- rubidium potassium ytterbium phosphide (RbKYb2P2) in P4mm, no. 99: r2SCAN+rVV10 principal component of the electric field gradient at the rubidium site -2.10 ×10²¹ V/m², EFG asymmetry parameter η at the Rb site 0.00, abs(C_Q) for Rb 6.77 MHz, highest Rb NQR frequency 3.39 MHz, principal component of the electric field gradient at the potassium site -1.24 ×10²¹ V/m², EFG asymmetry parameter η at the K site 0.00
- o-lithium tetrahydridoborate: DFT-r2SCAN principal component of the electric field gradient at the lithium site 0.032 ×10²¹ V/m², EFG asymmetry parameter η at the Li site 0.60, abs(C_Q) for Li 0.031 MHz, highest Li NQR frequency 0.016 MHz, principal component of the electric field gradient at the boron site 0.123 ×10²¹ V/m², EFG asymmetry parameter η at the B site 0.10
- MgV4Rh5 intermetallic in P4/mmm, no. 123: DFT-r2SCAN principal component of the electric field gradient at the magnesium site -0.25 ×10²¹ V/m², EFG asymmetry parameter η at the Mg site 0.00, abs(C_Q) for Mg 1.18 MHz, highest Mg NQR frequency 0.354 MHz
- gallium chromium sulfide (Ga2CrS4) in P-1, no. 2: r2SCAN+rVV10 principal component of the electric field gradient at the gallium site -5.53 ×10²¹ V/m², EFG asymmetry parameter η at the Ga site 0.12, abs(C_Q) for Ga 22.9 MHz, highest Ga NQR frequency 11.5 MHz, principal component of the electric field gradient at the chromium site -4.48 ×10²¹ V/m², EFG asymmetry parameter η at the Cr site 0.16
- CaY3Pd4 intermetallic in P4/mmm, no. 123: DFT-r2SCAN principal component of the electric field gradient at the calcium site -0.03 ×10²¹ V/m²
- KIn2Br3 in I4/mmm: r2SCAN+rVV10 principal component of the electric field gradient at the potassium site -0.26 ×10²¹ V/m², EFG asymmetry parameter η at the K site 0.00, abs(C_Q) for K 0.383 MHz, highest K NQR frequency 0.192 MHz, principal component of the electric field gradient at the indium site 1.00 ×10²¹ V/m², EFG asymmetry parameter η at the In site 0.00
- Rb3TeO4F in P-43m: DFT-r2SCAN principal component of the electric field gradient at the rubidium site -1.93 ×10²¹ V/m², EFG asymmetry parameter η at the Rb site 0.00, abs(C_Q) for Rb 6.25 MHz, highest Rb NQR frequency 3.12 MHz, principal component of the electric field gradient at the tellurium site 0.00 ×10²¹ V/m², principal component of the electric field gradient at the oxygen site 14.4 ×10²¹ V/m²
- BaMn2PN in Cmcm, no. 63: DFT-r2SCAN principal component of the electric field gradient at the barium site -5.85 ×10²¹ V/m², EFG asymmetry parameter η at the Ba site 0.38, abs(C_Q) for Ba 33.4 MHz, highest Ba NQR frequency 17.1 MHz, principal component of the electric field gradient at the manganese site 5.85 ×10²¹ V/m², EFG asymmetry parameter η at the Mn site 0.32
- cobaltous carbonate (CoCO3) in Cmcm, no. 63: r2SCAN+U principal component of the electric field gradient at the cobalt site 9.59 ×10²¹ V/m², EFG asymmetry parameter η at the Co site 0.10, abs(C_Q) for Co 97.4 MHz, highest Co NQR frequency 20.8 MHz, principal component of the electric field gradient at the carbon site 2.97 ×10²¹ V/m², EFG asymmetry parameter η at the C site 0.08
- iron oxide (FeO3) in C2/m, no. 12: r2SCAN+U+rVV10 principal component of the electric field gradient at the iron site 8.61 ×10²¹ V/m², EFG asymmetry parameter η at the Fe site 0.71
- Pd4Au4Sn in I4/mmm: DFT-r2SCAN principal component of the electric field gradient at the palladium site 4.92 ×10²¹ V/m², EFG asymmetry parameter η at the Pd site 0.01, abs(C_Q) for Pd 78.5 MHz, highest Pd NQR frequency 23.5 MHz, principal component of the electric field gradient at the tin site 9.84 ×10²¹ V/m², EFG asymmetry parameter η at the Sn site 0.00
- AgSiF5 in C2/c, no. 15: DFT-r2SCAN principal component of the electric field gradient at the silver site -1.26 ×10²¹ V/m², EFG asymmetry parameter η at the Ag site 0.28, principal component of the electric field gradient at the silicon site 5.88 ×10²¹ V/m², EFG asymmetry parameter η at the Si site 0.03
- FrKTe in Pnma: r2SCAN+rVV10 principal component of the electric field gradient at the tellurium site 1.13 ×10²¹ V/m², EFG asymmetry parameter η at the Te site 0.02
- YPbSn intermetallic in Cmcm, no. 63: DFT-r2SCAN principal component of the electric field gradient at the yttrium site 0.82 ×10²¹ V/m², EFG asymmetry parameter η at the Y site 0.85, principal component of the electric field gradient at the lead site -31.1 ×10²¹ V/m², EFG asymmetry parameter η at the Pb site 0.03, principal component of the electric field gradient at the tin site 17.8 ×10²¹ V/m², EFG asymmetry parameter η at the Sn site 0.87
- Mg5Ni intermetallic in C2/m, no. 12: DFT-r2SCAN principal component of the electric field gradient at the nickel site -1.23 ×10²¹ V/m², EFG asymmetry parameter η at the Ni site 0.73, abs(C_Q) for Ni 4.84 MHz, highest Ni NQR frequency 2.62 MHz
- lithium thallium magnesium chloride (LiTlMg2Cl6) in C2/c, no. 15: r2SCAN+rVV10 principal component of the electric field gradient at the magnesium site 0.82 ×10²¹ V/m², EFG asymmetry parameter η at the Mg site 0.77, abs(C_Q) for Mg 3.96 MHz, highest Mg NQR frequency 1.09 MHz
- V3BrCl7 in Cm, no. 8: r2SCAN+U+rVV10 principal component of the electric field gradient at the bromine site -4.82 ×10²¹ V/m², EFG asymmetry parameter η at the Br site 0.31, abs(C_Q) for Br 35.9 MHz, highest Br NQR frequency 18.3 MHz
- C11H14BCoF4 in Cc, no. 9: r2SCAN+rVV10 principal component of the electric field gradient at the cobalt site 13.4 ×10²¹ V/m², EFG asymmetry parameter η at the Co site 0.59, abs(C_Q) for Co 136 MHz, highest Co NQR frequency 28.0 MHz, principal component of the electric field gradient at the boron site 0.05 ×10²¹ V/m², EFG asymmetry parameter η at the B site 0.58
- BiPCl in C2/m: r2SCAN+rVV10 principal component of the electric field gradient at the chlorine site 4.89 ×10²¹ V/m², EFG asymmetry parameter η at the Cl site 0.36, abs(C_Q) for Cl 9.65 MHz, highest Cl NQR frequency 4.93 MHz
- Y4N3S in P63/mmc, no. 194: DFT-r2SCAN principal component of the electric field gradient at the sulfur site 2.98 ×10²¹ V/m², EFG asymmetry parameter η at the S site 0.00, abs(C_Q) for S 5.00 MHz, highest S NQR frequency 2.50 MHz
- calcium rhodium zinc arsenide (Ca2Rh3ZnAs4) in P-4m2, no. 115: DFT-r2SCAN principal component of the electric field gradient at the calcium site 0.63 ×10²¹ V/m², EFG asymmetry parameter η at the Ca site 0.95, abs(C_Q) for Ca 0.625 MHz, highest Ca NQR frequency 0.121 MHz, principal component of the electric field gradient at the zinc site -0.28 ×10²¹ V/m², EFG asymmetry parameter η at the Zn site 0.00
- yttrium nickel zinc germanide (Y2Ni4ZnGe3) in P-4m2, no. 115: DFT-r2SCAN principal component of the electric field gradient at the yttrium site 2.37 ×10²¹ V/m², EFG asymmetry parameter η at the Y site 0.64, principal component of the electric field gradient at the zinc site -1.28 ×10²¹ V/m², EFG asymmetry parameter η at the Zn site 0.00, abs(C_Q) for Zn 3.77 MHz, highest Zn NQR frequency 1.13 MHz
- CaSiP2 in I-42d: DFT-r2SCAN principal component of the electric field gradient at the calcium site 3.53 ×10²¹ V/m², EFG asymmetry parameter η at the Ca site 0.00, abs(C_Q) for Ca 3.49 MHz, highest Ca NQR frequency 0.747 MHz, principal component of the electric field gradient at the silicon site 2.52 ×10²¹ V/m², EFG asymmetry parameter η at the Si site 0.00
- CaAu2Zn6 in P4/mmm: DFT-r2SCAN principal component of the electric field gradient at the calcium site 2.44 ×10²¹ V/m², EFG asymmetry parameter η at the Ca site 0.00, abs(C_Q) for Ca 2.41 MHz, highest Ca NQR frequency 0.516 MHz